DFT results

tetragonal MgCuAgI4 [#82] by HSE06 → bulk modulus B 14 GPa
Pt6AlIn [Fm-3m] by HSE06 → bulk modulus B 234 GPa
Co2Pt3 [I4/mmm] by MEAM (force field) → bulk modulus B 239 GPa
monoclinic Ba4Sn2Bi5 [#10] by r²SCAN → bulk modulus B 34 GPa
monoclinic Pt3PdCoNiSi6 [#6] by r²SCAN → bulk modulus B 190 GPa
monoclinic BaSbAs [#11] by PET-MAD-S 1.6 (machine-learned potential) → bulk modulus B 35 GPa
trigonal Nb3V4Sn2 [#164] by PBEsol → bulk modulus B 175 GPa
trigonal CdZn3Se3Te [#156] by PET-OMat-S (machine-learned potential) → bulk modulus B 46 GPa